First-principles data

Crystal & Symmetry & Case & Theory & Remark & Result \\
\hline
Mo$_{4}$AuGeC$_{2}$ & #187 & - & MS-B86bl & - & calculated electronic band gap 0.00 eV \\
Fe$_{4}$PtNi & #191 & +1% biaxial strain parallel to (0001) & PET-OMat-S (machine-learned potential) & - & volume 11.4 Å³/atom \\
LaPtO4 & P-1 & - & mBEEF & - & calculated electronic band gap 0.00 eV \\
C2F3N & Cmc21 & at 3 GPa & r²SCAN+D4 & - & conduction-band effective mass 1.99 m_e \\
Ag5BiO5 & C2/m & -0.8% biaxial strain in the (001) plane & BLYP & - & electronic DOS in a window of about ±0.4 eV centered on the Fermi energy 0.349 states/eV per atom \\
trigonal iron thiogallate & - & (10$\bar{1}$0)-layered antiferromagnetic order & DFT-LDA & - & net spin moment 0.00 μB per atom \\
Ga$_{2}$SeS & #10 & under uniaxial strain of +1% in the [010] direction, other dimensions fixed & optB86b-vdW & - & calculated smallest valence-to-conduction band gap at the same k-point 1.583 eV \\
NiAuSn6 & R-3 & - & DFT (r2SCAN) & - & electronic DOS in a window of about ±0.2 eV centered on the Fermi energy 0.400 states/eV per atom \\
LiLa2NbO6 & P21/c & +1.2% biaxial strain in the (001) plane & hybrid DFT (HSE06) & - & longest La–X distance (X = first-shell neighbor) 2.787 angstrom; out-of-plane strain normal to (001) -1.167 % \\
Fe$_{7}$Co & #47 & - & DFT (r2SCAN) & - & net spin moment 2.54 μB per atom \\
Ba2CdSe2F2 & P-4m2 & +3.6% shear strain between [100] and [001] & Hartree-Fock & - & absorption edge at α = 10 μm⁻¹ 9.714 eV; reflectance at 589 nm 6.859 %; index of refraction at 589 nm 1.710; k (589 nm) 0.000; index of refraction at 193 nm 1.848; k (193 nm) 0.000 \\
YSeCl & #59 & - & MACE-MPA-0+D3(BJ) (machine-learned potential) & - & B$_{0}$ 27 GPa \\
Sc5Ir4Ga & P4/mmm & - & DFT (r2SCAN) & - & D$_{calc}$ 10.37 g/cm^3; mean NN distance 2.789 angstrom; a-axis length 3.234 angstrom; unit-cell edge length c 16.28 angstrom; mean Ir-site bond distance (CN = 8) 2.793 angstrom \\
Pd$_{4}$Tl$_{3}$ & #148 & - & BEEF-vdW & - & volume 20.1 Å³/atom \\
Pd8SeS & P-4 & -1.6% uniaxial strain along [100] & DFT (PBEsol) & - & electronic DOS in a window of about ±0.2 eV centered on the Fermi energy 0.475 states/eV per atom; E(ε) − E(0) 1.721 meV/atom; uniaxial tensile stress (negative in compression) -2.330 GPa \\
CsNaLiNiO$_{2}$ & #119 & - & PET-OMat-S (machine-learned potential) & without LO-TO splitting & highest Γ-point phonon frequency 608 cm^-1 \\
LiMnAs & #129 & - & DFT (PBEsol) & not the ground state & formation energy per atom -0.29 eV atom⁻¹ \\
ZrNiSi$_{3}$ & #65 & under 12 GPa pressure & MACE-MPA-0 (machine-learned potential) & - & volume 14.2 Å³/atom \\
Ti$_{5}$S$_{4}$Se$_{6}$ & #8 & Cm atomic arrangement with 50% mixed pairs & vdW-DF-C09 & doubtful: it includes the strain energy of another functional's geometry & formation energy per atom -1.41 eV atom⁻¹ \\
CoSnH$_{6}$ & #148 & - & DFT (PBEsol) & - & electronic DOS in a window of about ±0.2 eV centered on the Fermi energy 0.150 states/eV per atom; second-order elastic constant C$_{11}$ 83.21 GPa; second-order elastic constant C$_{12}$ 30.88 GPa; second-order elastic constant C$_{13}$ 24.23 GPa; second-order elastic constant C$_{33}$ 137.7 GPa; second-order elastic constant C$_{44}$ 13.17 GPa \\
HfScIr$_{2}$ & #131 & - & MACE-MPA-0 (machine-learned potential) & doubtful: the cell is unstable against strain in DFT & G$_{H}$ 35.09 GPa; polycrystalline Young's modulus (Hill) 98.35 GPa; Hill-averaged Poisson ratio 0.402; longitudinal wave speed c$_{L}$ in a polycrystal 3.822 km/s; transverse sound velocity v$_{t}$ of the polycrystalline aggregate 1.550 km/s; Debye temperature Θ$_{D}$ from the average sound velocity 202.1 K \\
Ta$_{4}$V$_{6}$GeSi & #164 & - & PET-OMAD-S (machine-learned potential) & - & formation energy per atom -0.33 eV atom⁻¹ \\
EuHg2 & P6/mmm & - & DFT (r2SCAN) & - & electronic DOS in a window of about ±0.4 eV centered on the Fermi energy 1.848 states/eV per atom; electron spin polarization in an energy window around E$_{F}$ 72.04 %; maximum local spin moment 6.527 μB \\
Ca$_{2}$MgGeN & #123 & - & optB86b-vdW & - & electronic DOS in a window of about ±0.2 eV centered on the Fermi energy 0.474 states/eV per atom \\